Simulation summary

Crystal  Symmetry  System  Method  Remark  Result
monoclinic Hf₂Zr₂VSe₁₀  C2/m  2D form, 1 layer thick  optB88-vdW  -  work function φ 5.76 eV
tetragonal Ba₄PBiO  I4mm  neutral P monovacancy (V_P), periodic cell with 35 atoms  DFT-r2SCAN  -  mean outward NN displacement Δr around the defect 0.094 Å; maximum displacement of a host atom from its unrelaxed position 0.270 Å
Ba2BiTaO6  R-3  Ir substituting for Bi, 1 in 4  DFT-PBEsol  -  lattice parameter a 5.964 Å; c 14.47 Å; average distance from the impurity site to the 6 nearest atoms 2.140 Å; per-atom volume change ΔV/V_0 -4.317 %
(1 0 0) tetragonal ScFe₄As₂ surface  P4₂/mnm  10.4 Å thick film  DFT-r2SCAN  doubtful  work function φ 4.74 eV
tetragonal triiron aluminide  P4/mmm  Mo at the Fe position (Mo_Fe) (next to 4 Al and 10 Fe), on 1 of 24 sublattice sites  rMS-RPBEl  doubtful: it includes the strain energy of another functional's geometry  substitution energy 2.39 eV
HfNiSi2  P4/nmm  (100) surface, 11.0 Å film  r²SCAN+rVV10  -  mean density of states in a window of roughly ±0.2 eV centred on E_F 0.507 states/eV per atom
InAl3N3P  Pm  neutral P-on-N antisite (site 3 of 3), 32-atom cell  DFT-r2SCAN  -  mean outward NN displacement Δr around the defect 0.316 Å; maximum displacement of a host atom from its unrelaxed position 0.333 Å
(0 1 0) monoclinic Ca₂AlTaO₆ surface  P2₁/c  10.8 Å thick film  rev-vdW-DF2  doubtful: it includes the strain energy of another functional's geometry  surface energy 1.69 J m-2
rhombohedral VMo₇  R3̄m  Hf at the vanadium position (Hf_V), on 1 of 4 sublattice sites  rev-vdW-DF2  doubtful: it includes the strain energy of another functional's geometry  substitution energy 0.04 eV
SrAg3Ga2  C2/m  (110) surface, 12.4 Å film  r²SCAN+D4  -  mean density of states in a window of roughly ±0.2 eV centred on E_F 0.476 states/eV per atom
Pt2B  -  (010) film, about 8 Å thick, with Ni for the outermost Pt  TM  -  mean density of states in a window of roughly ±0.2 eV centred on E_F 0.504 states/eV per atom
(112̄0) trigonal LaZrPd₂Sb₂ surface  P3̄m1  9.1 Å thick film  rev-vdW-DF2  doubtful: it includes the strain energy of another functional's geometry  surface energy 1.23 J m-2